PdAgSn2 (space group P-3m1)
functional: DFT-r2SCAN
plasma energy: 6.89 eV
Fermi velocity v_F (rms): 10.6 ×10⁵ m/s
interconnect figure of merit ρλ: 11.3 ×10⁻¹⁶ Ω m²
lowest plasma frequency ω_p: 5.64 eV
max. plasma freq.: 7.43 eV
product of resistivity and electron mean free path along the most favourable axis: 10.0 ×10⁻¹⁶ Ω m²

Ta4Pd3Te16 (space group C2/m)
functional: r²SCAN+rVV10
plasma energy: 1.83 eV
Fermi velocity v_F (rms): 2.89 ×10⁵ m/s
interconnect figure of merit ρλ: 50.8 ×10⁻¹⁶ Ω m²
lowest plasma frequency ω_p: 0.82 eV
max. plasma freq.: 2.63 eV
product of resistivity and electron mean free path along the most favourable axis: 29.5 ×10⁻¹⁶ Ω m²

MnCo2Pt8 (space group C2/m)
functional: DFT-r2SCAN
plasma energy: 3.50 eV
Fermi velocity v_F (rms): 3.13 ×10⁵ m/s
interconnect figure of merit ρλ: 15.1 ×10⁻¹⁶ Ω m²
lowest plasma frequency ω_p: 3.36 eV
max. plasma freq.: 3.66 eV
product of resistivity and electron mean free path along the most favourable axis: 13.8 ×10⁻¹⁶ Ω m²

La3PtGa3 (space group C2/m)
functional: DFT-r2SCAN
plasma energy: 2.11 eV
Fermi velocity v_F (rms): 2.44 ×10⁵ m/s
interconnect figure of merit ρλ: 29.7 ×10⁻¹⁶ Ω m²
lowest plasma frequency ω_p: 1.80 eV
max. plasma freq.: 2.25 eV
product of resistivity and electron mean free path along the most favourable axis: 26.4 ×10⁻¹⁶ Ω m²

Sc6Ga2C (space group Fm-3m)
functional: DFT-r2SCAN
plasma energy: 2.22 eV
Fermi velocity v_F (rms): 2.40 ×10⁵ m/s
interconnect figure of merit ρλ: 25.3 ×10⁻¹⁶ Ω m²
transport spin polarization: 25 %

Mn4AuGaN2 (space group P-6m2)
functional: DFT-r2SCAN
plasma energy: 2.73 eV
Fermi velocity v_F (rms): 2.97 ×10⁵ m/s
interconnect figure of merit ρλ: 22.5 ×10⁻¹⁶ Ω m²
lowest plasma frequency ω_p: 1.38 eV
max. plasma freq.: 3.19 eV
product of resistivity and electron mean free path along the most favourable axis: 17.0 ×10⁻¹⁶ Ω m²

TmFe4Ge2 (space group Pnnm)
functional: DFT-r2SCAN
plasma energy: 3.09 eV
Fermi velocity v_F (rms): 3.46 ×10⁵ m/s
interconnect figure of merit ρλ: 20.2 ×10⁻¹⁶ Ω m²
lowest plasma frequency ω_p: 2.61 eV
max. plasma freq.: 3.45 eV
product of resistivity and electron mean free path along the most favourable axis: 18.5 ×10⁻¹⁶ Ω m²

Sr3BiO6 (space group P2_1/c)
functional: DFT-r2SCAN
plasma energy: 0.59 eV
Fermi velocity v_F (rms): 0.83 ×10⁵ m/s
interconnect figure of merit ρλ: 136 ×10⁻¹⁶ Ω m²
lowest plasma frequency ω_p: 0.43 eV
max. plasma freq.: 0.75 eV
product of resistivity and electron mean free path along the most favourable axis: 103 ×10⁻¹⁶ Ω m²

Ca7Mg (space group I4/mmm)
functional: DFT-r2SCAN
plasma energy: 3.64 eV
Fermi velocity v_F (rms): 4.30 ×10⁵ m/s
interconnect figure of merit ρλ: 17.3 ×10⁻¹⁶ Ω m²
lowest plasma frequency ω_p: 3.39 eV
max. plasma freq.: 3.75 eV
product of resistivity and electron mean free path along the most favourable axis: 16.3 ×10⁻¹⁶ Ω m²

LaRhZn2 (space group Cmcm)
functional: DFT-r2SCAN
plasma energy: 4.02 eV
Fermi velocity v_F (rms): 5.08 ×10⁵ m/s
interconnect figure of merit ρλ: 16.6 ×10⁻¹⁶ Ω m²
lowest plasma frequency ω_p: 2.79 eV
max. plasma freq.: 4.80 eV
product of resistivity and electron mean free path along the most favourable axis: 11.5 ×10⁻¹⁶ Ω m²

CrAuAl2 (space group P4/mmm)
functional: DFT-r2SCAN
plasma energy: 4.66 eV
Fermi velocity v_F (rms): 6.11 ×10⁵ m/s
interconnect figure of merit ρλ: 14.9 ×10⁻¹⁶ Ω m²
lowest plasma frequency ω_p: 3.63 eV
max. plasma freq.: 6.23 eV
product of resistivity and electron mean free path along the most favourable axis: 8.57 ×10⁻¹⁶ Ω m²

Y3Ni4Zn2 (space group C2/m)
functional: DFT-r2SCAN
plasma energy: 3.53 eV
Fermi velocity v_F (rms): 3.61 ×10⁵ m/s
interconnect figure of merit ρλ: 15.2 ×10⁻¹⁶ Ω m²
lowest plasma frequency ω_p: 2.75 eV
max. plasma freq.: 4.35 eV
product of resistivity and electron mean free path along the most favourable axis: 10.8 ×10⁻¹⁶ Ω m²